Calculated properties

r2SCAN+U+rVV10 gives the krautite MnHAsO₄·H₂O (001) surface (remark: about 0.4 eV less on a face of like energy; a learned potential puts a cut that couldn't be used 0.49 J/m² lower) an electron affinity χ from a semilocal functional of 4.13 eV and an E_vac − E_VBM (semilocal DFT) of 6.74 eV.
r2SCAN+U predicts that 2H-barium cobaltate (No. 194) has a ρ of 6.13 g/cm3 and an E_compound − E_competing phases of -28 meV atom⁻¹. Experimentally, it has a density of 6.1 g/cm³ (BaNiO3 type).
DFT-HSE06 predicts that FeAs₂O₆ (No. 162) has a net spin moment of 0.00 μ_B/atom.
DFT-r2SCAN predicts that the BaMg₆Ga₂ (001) surface (No. 123) has a r²SCAN adsorption energy E_ads of molecularly adsorbed H₂ of -0.07 eV.
r2SCAN+rVV10 gives Cd₃ClF₅ (No. 10) a modulus of rigidity (G) of 23 GPa and a modulus of elasticity in tension of 64 GPa.
DFT-r2SCAN gives a neutral V_Al center in Zr₅Al₂C₃ (No. 166) (Al-rich) an E_form of 2.31 eV.
DFT-r2SCAN predicts that Zr₄ON₄ (No. 12) has an E_f of -2.03 eV atom⁻¹.
DFT-HSE06 gives HgC3NH10I3 (P21/c) a calculated smallest direct band-gap energy E_g,dir of 3.12 eV.
DFT-r2SCAN predicts that Ta3Nb2Re (Cmmm) has a ρ of 14.64 g/cm3, an E_compound − E_competing phases of 25 meV atom⁻¹, a cohesive energy of the solid of 7.56 eV atom⁻¹ and a density of states at the Fermi level of 0.95 per eV per atom.
r2SCAN+D4 predicts that Cd₂Si₂As₃P (No. 5) has an E_f of -0.22 eV atom⁻¹.
DFT-r2SCAN gives V₃S₄ (trivanadium tetrasulfide) (No. 12) a net spin moment of 0.00 μ_B/atom.
r2SCAN+rVV10 gives the (0001) surface of K6Na3AlSb4 (P63/mmc) a surface formation energy of 0.45 J m-2.
DFT-r2SCAN predicts that Sc₂PtSi (No. 225) has an average volume per atom of 18.0 Å³/atom.
r2SCAN+rVV10 predicts that BaAg2Sb2 (P4/nmm) has a bulk modulus of 60 GPa.
DFT-r2SCAN gives the D03 Ta₃W (331) surface an E_vac − E_F of 4.32 eV.
DFT-HSE06 gives Rb₂TeCl₄ (No. 139) a calculated energy band gap of 3.06 eV.
r2SCAN+rVV10 predicts that alpha-dibarium diphosphate has a ρ of 4.17 g/cm3, an E_compound − E_competing phases of -13 meV atom⁻¹ and a cohesive energy of the solid of 5.92 eV atom⁻¹. In the lab, it shows a density of 3.9 g/cm³ (orthorhombic, 293 K).
r2SCAN+rVV10 predicts that Hf₄SiC₂ (No. 63) has a net spin moment of 0.00 μ_B/atom.
r2SCAN+rVV10 gives the Dy₂SbSe (010) surface (No. 59) a surface formation energy of 0.70 J m-2.
r2SCAN+rVV10 predicts that ZrGe (zirconium monogermanide) (No. 62) has an E_f of -0.91 eV atom⁻¹.
r2SCAN+rVV10 gives ordered Mg₀.₈Hg₀.₂S (No. 160) an E_f of -1.35 eV atom⁻¹.
r2SCAN+rVV10 predicts that TlAsSe₃ (No. 4) has a bulk modulus of 22 GPa.
r2SCAN+rVV10, against HSE06's band edges predicts that a Cr_C center in C₅H₇ON₃S·3H₂O (No. 2) has a donor ionization energy of 3.65 eV, an acceptor CTL w.r.t. VBM of 2.68 eV, a depth ΔE of the deepest defect level from the closer of E_c and E_v of 1.52 eV, a defect-related photoluminescence (PL) peak energy of 1.74 eV and a classical capture barrier of 0.80 eV.
DFT-HSE06 predicts that MnNb₂O₆ (manganese(II) niobate) (No. 60) has a calculated smallest direct band-gap energy E_g,dir of 3.88 eV, a ρ of 5.28 g/cm3 and an E_compound − E_competing phases of -44 meV atom⁻¹. Experimentally, MnNb2O6 (Pbcn) has a density of 5.27 g/cm³ (columbite, X-ray density).